DFT results

the Ac₆PtI₁₀ (0 0 1) surface (space group P-1, no. 2) was studied in r2SCAN, where its adsorption energy of intact H₂ (r²SCAN) equals -0.06 eV.
Within r2SCAN, the ThSnGe (0 2 1) surface (space group Cmcm, no. 63) is found to have an adsorption energy of intact H₂ (r²SCAN) of -0.14 eV.
the VCrC₂ (10-14) surface (space group R-3m, no. 166) was studied in r2SCAN, where its adsorption energy of intact H₂ (r²SCAN) equals -0.09 eV.
Within r2SCAN, the Li₄MgO₃ (3 2 1) surface (space group Ibca, no. 73) is found to have an adsorption energy of intact H₂ (r²SCAN) of -0.07 eV.
the Li₂RhSb (1 1 1) surface (space group F-43m, no. 216) was studied in r2SCAN, where its adsorption energy of intact H₂ (r²SCAN) equals -0.06 eV.
the Th₅InAs₄ (10-110) surface (space group R-3m, no. 166) was studied in r2SCAN, where its adsorption energy of intact H₂ (r²SCAN) equals -0.17 eV.
the Nb₄VS₄ (1 1 0) surface (space group I4/m, no. 87) was studied in r2SCAN, where its adsorption energy of intact H₂ (r²SCAN) equals -0.28 eV.
The (0001) surface of Zr3TlC2S2 (space group R-3m) was studied in r2SCAN, where its adsorption energy of intact H₂ (r²SCAN) equals -0.06 eV.
The (11-20) surface of BaSrTeS (space group R3m) was studied in r2SCAN, where its adsorption energy of intact H₂ (r²SCAN) equals -0.14 eV.
Within r2SCAN, the Zr₆SiBr₈Cl₄ (1 0 0) surface (space group P-1, no. 2) is found to have an adsorption energy of intact H₂ (r²SCAN) of -0.23 eV.
the ScHf₄TaO₁₂ (1 0 0) surface (space group Cmm2, no. 35) was studied in r2SCAN, where its adsorption energy of intact H₂ (r²SCAN) equals -0.27 eV.
The (10-11) surface of Cu3Pd12SnS7 (space group R3m) was studied in r2SCAN, where its adsorption energy of intact H₂ (r²SCAN) equals -0.34 eV.
the Y₂BiO₂ (1 0 2) surface (space group Amm2, no. 38) was studied in r2SCAN, where its adsorption energy of intact H₂ (r²SCAN) equals -0.11 eV.
the Dy₂Mg₂NiCuBi₄ (01-18) surface (space group R3m, no. 160) was studied in r2SCAN, where its adsorption energy of intact H₂ (r²SCAN) equals -0.62 eV.
Within r2SCAN, the K₂CaSnO₄ (1 0 -1) surface (space group P2/c, no. 13) is found to have an adsorption energy of intact H₂ (r²SCAN) of -0.10 eV.
Within r2SCAN, the (100) surface of Ag3SF (space group P-1) is found to have an adsorption energy of intact H₂ (r²SCAN) of -0.15 eV.